Simulation summary

Formula; Symmetry; System; Functional; Remark; Result
BAs; F-43m; Be on B's site at the coherent twin boundary on (111), a rotation twin, charge -1; r2SCAN (VASP); "not checked against measurements; uncertain by about 0.005 eV from the potential step across the fault"; "dopant segregation energy at the site closest to the fault plane, taken from the side of the polar fault with the lower dopant energy, negative values meaning segregation is favored -0.013 eV; dopant segregation energy at the most favorable site near the fault, taken from the side of the polar fault with the lower dopant energy, negative values meaning segregation is favored -0.027 eV"
Ir; Fm-3m; Se on Ir's site at the top of the slip by 1/6[11-2] on (111); DFT-r2SCAN; not checked against measurements; "segregation energy at the site closest to the fault plane (negative = bound) -0.557 eV; change in fault energy per 1% of sites, estimated for a dilute random solid solution -38.9 mJ/m²"